## In-deficient site (V_In) with added H close to the a-HfO₂/a-In₂O₃ interface, z = 3.0 Å into amorphous In₂O₃, with z = 0 at interface 1
DFT-HSE06 results
remark: one site in one model; a metastable level; the glass itself may hold the carrier; includes a wider rearrangement of the stack; its depth differs with its charge; this method missed its lab check
transition level above valence band of amorphous In2O3 (+1/0): 0.55 eV